Calculated properties

* atomic Cl adsorbed on Si0.5Ge0.5(100), with OH on each dimer's Si and H on its Ge, on alternate sides of the row, at an adsorbate coverage of 0.82 per square nanometre: r2SCAN+rVV10 (remark: one random arrangement of the alloy; a bond of the surface opens) shortest Cl-Si bond length between adsorbate and surface 2.08 angstrom
* the aqueous reaction H2O + SiH3(OSiH3) → SiH3(OH) + SiH3(OH), undissociated molecules at 1 mol/L in pure water, no explicit solvent: ωB97M-V/C-PCM//B3LYP-D4 (remark: checked against only a few measurements) G(products) − G(reactants) at 25 °C 7.0 kJ mol⁻¹
* HF-assisted hydrolysis of the Si-F bond of SiH(SiH3)2-F (cluster model of halogen-etched Si) in water, explicit solvation by 3 extra waters, 1 molar etchant, direct channel, not via an adduct: ωB97M-V/SMD//B3LYP-D4 (remark: this method missed its lab check; the change with temperature is unreliable) largest free energy barrier at 80 °C measured from the reactants or any preceding minimum 78.6 kJ mol⁻¹, log10 k (Eyring, per bond, k in s⁻¹, 80 °C, 1 M etchant) 1.2
* a-InGaZnO4 (cooling rate 270 K/ps), O atom (neighbours Ga at 1.91 Å (which has 4 O), Zn at 1.94 Å (3 O), Zn at 2.02 Å (3 O), Zn at 2.21 Å (6 O); 3.03 Å from the defect) at an O vacancy (charge 0; the missing O was bonded to 1 In, 1 Ga and 2 Zn; nearest metals Ga at 1.5 Å, In at 1.9 Å, Zn at 2.2 Å, Zn at 2.5 Å and In at 3.5 Å): r2SCAN with half a core hole (remark: such values missed their lab check; a learned potential made the glass) change in oxygen K-edge X-ray absorption onset energy from that of the same atom without the defect -0.30 eV, shift in the center of gravity of the O K-edge absorption relative to the same atom without the defect -0.01 eV